{"compound": "zinc-blende SiGe", "space_group": "F-43m", "system": "vacancy of Ge next to interstitial F, an ordered alloy, in its lowest form at each charge", "method": "r2SCAN meta-GGA", "remark": "not checked against measurements", "lowest eigenvalue of the elastic dipole tensor in charge state -2, with the Fermi level at the VBM (positive for lattice expansion) [eV]": -7.6, "intermediate principal value of the elastic dipole tensor (positive = expansive) for charge state -2, Fermi level at the VBM [eV]": -0.8, "largest elastic dipole eigenvalue at charge -2, Fermi energy at the valence-band maximum (positive if the lattice expands) [eV]": 4.1}
{"compound": "bare (0001) face of ruthenium", "system": "tetrakis(dimethylamido)hafnium adsorbed on a full inhibitor layer of iodoethane (bound by EtI → C2H4* + I* + ½ H2; 2.5 per nm²), less one molecule per cell,, 1.57 nm² cell", "method": "transition-state theory on optB88-vdW//r2SCAN+rVV10", "remark": "not checked against measurements; the inhibitors move aside, over an unknown barrier; with estimated vibrations", "log10 of the molecular desorption rate constant in s⁻¹ at 150 °C": 12.8}
{"compound": "NiSi(010) (clean surface, Pnma indexing, b = shortest axis)", "system": "surface Ni atom (bonded to 4 Si, and to O of the adsorbate; 0.1 Å above the adsorbate-free surface's top heavy atom) beside intact adsorbed CF3COOH, coverage 0.89 per nm²", "method": "r2SCAN+rVV10", "remark": "the thin slab distorts; the surface is metastable, as it has a lower form; at best metastable, as a reacted form is lower", "minimum Ni–Si bond length [Å]": 2.20, "maximum bond distance r_max(Ni–Si) [Å]": 2.33, "r(Ni_surf–O_ads) [Å]": 2.12}
{"compound": "free-standing (111) slab of polar orthorhombic (Pca21) HfO2 with 3 cation layers", "system": "polar axis c, in-plane lattice relaxed, with areas as cut, bare", "method": "r2SCAN+rVV10", "remark": "not checked against measurements; the k-mesh can miss a band edge", "ionization energy (IE) of the surface toward which the polarization points [eV]": 6.11, "ionization energy of the negative polar surface [eV]": 7.50, "E_vac − E_CBM at the positive polar face [eV]": 2.16, "electron affinity of the negative polar surface [eV]": 3.55, "computed electronic band gap (counting any surface states) [eV]": 4.0}
{"compound": "gaseous ReOF", "system": "name: fluorooxorhenium", "method": "B2GP-PLYP-D3(BJ)//ωB97X-D3(BJ)", "remark": "not checked against measurements", "vertical ionization energy [eV]": 9.31, "adiabatic ionization potential [eV]": 9.21, "E(neutral) − E(anion) with both at the neutral equilibrium geometry [eV]": 1.95, "adiabatic EA [eV]": 2.28, "first VDE of the corresponding monoanion [eV]": 2.35}
{"compound": "MgNiGe", "space_group": "Pnma", "system": "r2SCAN structure, axes b < a < c", "method": "LAK + Boltzmann transport with a constant mean free path", "remark": "the same calculation in r2SCAN missed its lab check; the mean Hall coefficient's sign depends on the scattering that is assumed; so anisotropic that a polycrystal's value can lie far from the mean", "low-field Hall coefficient R_0 for H ∥ a at T = 295 K [×10⁻¹⁰ m³/C]": -0.969, "weak-field ordinary Hall coefficient at 295 K with the magnetic field along the b axis [×10⁻¹⁰ m³/C]": -0.063, "low-field ordinary Hall coefficient R_H at 295 K for B ∥ c [×10⁻¹⁰ m³/C]": -0.264, "orientationally averaged weak-field ordinary Hall coefficient at 295 K [×10⁻¹⁰ m³/C]": -0.432}
{"compound": "surface reaction CH3CO_ads → CH2CO_ads + H_ads on single-crystal Ir(211)", "method": "rev-vdW-DF2", "remark": "not checked against measurements", "ΔE_rxn (species adsorbed separately) [eV]": 0.04}
{"compound": "IrYGe", "space_group": "Pnma, No. 62", "system": "r2SCAN structure, axes b < a < c", "method": "LAK", "average Fermi velocity [×10⁵ m/s]": 4.25}
{"compound": "isolated Na atom on defective free-standing ML 1H-TaS2 (one V_S, upper S sublayer)", "method": "RPBE on rev-vdW-DF2 geometries", "remark": "not checked against measurements", "E_b(top→bottom) through the sheet, referenced to the landing site [eV]": 4.54, "crossing barrier from the lower face to the upper face, with the landed adatom as initial state [eV]": 4.64}
{"compound": "4H-SiC", "space_group": "P63mc", "system": "Cu on Si's site, 4H polytype, charge -2, spin 1/2, on the hexagonal site of Si, about Cs symmetry", "method": "r2SCAN on HSE06 geometries", "total carbon spin population [electrons]": 0.56, "total copper spin population [electrons]": 0.39, "total silicon spin population [electrons]": 0.05}
{"compound": "Si(111), with one H on each top Si atom", "system": "etch step (*Si)SiH2Cl → *SiCl + SiH2(g) (SiH2 leaving), 1.15 nm² cell", "method": "HSE06-D3(BJ)//r2SCAN+rVV10 with a CCSD(T) cluster correction", "remark": "r2SCAN+rVV10 missed its lab check on desorption", "reaction energy to separated products [eV]": 2.78}
{"compound": "theta-Ga2Cu", "system": "(100) top surface, current in that plane and perpendicular to [010], single crystal with fully diffuse surfaces", "method": "r2SCAN + a Boltzmann size-effect model", "remark": "not checked against measurements; its bulk resistivity comes from a calculation that missed its lab check", "electrical resistivity as a 5 nm thin film at 295 K [μΩ·cm]": 21.6, "electrical resistivity as a 10 nm thin film at 295 K [μΩ·cm]": 15.8, "electrical resistivity as a 20 nm thin film at 295 K [μΩ·cm]": 12.5}
{"compound": "gaseous GeF4(OH2)", "system": "name: aquatetrafluorogermanium", "method": "ωB97M-V//ωB97X-D3(BJ)", "remark": "not checked against measurements", "vertical ionization energy [eV]": 13.94, "E(neutral) − E(anion) with both at the neutral equilibrium geometry [eV]": 0.01, "adiabatic electron affinity (AEA) with the anion as a loose complex of fragments [eV]": 1.66, "vertical detachment energy of the anion (weakly bound fragments) [eV]": 4.25}
{"compound": "TiBr3 adsorbed on Al-terminated γ-TiAl(110)", "method": "rev-vdW-DF2", "remark": "this method missed its lab check on binding energies", "free energy of adsorption with harmonic vibrational contributions at 200 °C and 10 Pa [eV]": -1.45, "free energy of adsorption with harmonic vibrational contributions at 300 °C and 10 Pa [eV]": -1.17, "free energy of adsorption with harmonic vibrational contributions at 400 °C and 10 Pa [eV]": -0.90}
{"compound": "(Al, Ta) co-doped rutile TiO2 with 4 Al and 4 Ta on Ti sites in 8 formula units", "system": "lowest arrangement found, stress-free, space group P-421m", "method": "r2SCAN+rVV10", "remark": "not checked against measurements", "average Al bond length [Å]": 1.920, "min. Al bond length [Å]": 1.898, "effective number of neighbours coordinating aluminum": 6, "maximum displacement of aluminum atoms from their ideal sites [Å]": 0.00, "average Ta bond length [Å]": 1.974, "min. Ta bond length [Å]": 1.913}
{"compound": "W-doped monoclinic Hf0.5Zr0.5O2 (P21/c) with 6.25% of cation sites doped and charge-compensating cation vacancies on 3.12% of cation sites", "system": "stress-free, one quasi-random Zr15Hf14W2O64 cell", "method": "r2SCAN+rVV10", "volumetric mass density [g/cm3]": 7.935, "effective phonon frequency of the polar modes [cm^-1]": 340}